DFT results

Calculations on AgZnGaSe3 [Cm] with r2SCAN yield a r2SCAN-calculated ε<sub>inf</sub> of 7.48.
Calculations on BaZnB<sub>2</sub>O<sub>5</sub> [C2, monoclinic] with r2SCAN yield a r2SCAN-calculated ε<sub>inf</sub> of 2.88.
Calculations on BaGa<sub>2</sub>GeSe<sub>6</sub> [P1, triclinic] with r2SCAN yield a r2SCAN-calculated ε<sub>inf</sub> of 6.61.
Calculations on K<sub>2</sub>Sn<sub>2</sub>S<sub>3</sub> [I2<sub>1</sub>3, cubic] with r2SCAN yield a r2SCAN-calculated ε<sub>inf</sub> of 5.69.
With r2SCAN, we obtain for Sn<sub>2</sub>P<sub>2</sub>S<sub>6</sub> [R-3, rhombohedral] a r2SCAN-calculated ε<sub>inf</sub> of 7.78.
Calculations on Ga<sub>7</sub>AlAs<sub>8</sub> [F-43m, cubic] with r2SCAN yield a r2SCAN-calculated ε<sub>inf</sub> of 11.12.
Calculations on double perovskite Sr<sub>2</sub>YTaO<sub>6</sub> with r2SCAN yield a r2SCAN-calculated ε<sub>inf</sub> of 4.04.
Calculations on RhSi<sub>2</sub>O(PO<sub>4</sub>)<sub>3</sub> [P321, trigonal] with r2SCAN yield a r2SCAN-calculated ε<sub>inf</sub> of 2.72.
With r2SCAN, we obtain for CuCd<sub>2</sub>AlTe<sub>4</sub> [I-42m, tetragonal] a r2SCAN-calculated ε<sub>inf</sub> of 8.12.
Calculations on AgC6F5 [Cmcm] with r2SCAN yield a r2SCAN-calculated ε<sub>inf</sub> of 3.04.
Calculations on PtGeSe [Pca21] with r2SCAN yield a r2SCAN-calculated ε<sub>inf</sub> of 18.81.
Calculations on Zn<sub>2</sub>SeS [I-42d, tetragonal] with r2SCAN yield a r2SCAN-calculated ε<sub>inf</sub> of 5.91.
Calculations on Li<sub>2</sub>Cr<sub>2</sub>O<sub>7</sub> [C2/c, monoclinic] with r2SCAN yield a r2SCAN-calculated ε<sub>inf</sub> of 3.29.
With r2SCAN, we obtain for Cd<sub>7</sub>Al<sub>8</sub>SnSb<sub>8</sub>Te<sub>8</sub> [P1, triclinic] a r2SCAN-calculated ε<sub>inf</sub> of 9.72.
With r2SCAN, we obtain for sanmartinite (ZnWO<sub>4</sub>) a r2SCAN-calculated ε<sub>inf</sub> of 4.91.
Calculations on AgHgS [C2/m, monoclinic] with r2SCAN yield a r2SCAN-calculated ε<sub>inf</sub> of 8.29.